Simulation summary

Crystal, Space group, Case, Method, Ionization energy [eV]
CuV2F12, -, sheet, HISS, 11.63
IrRb2O2F4, C2/m, "(110) surface, film 20.7 angstroms in thickness", r2SCAN, 4.38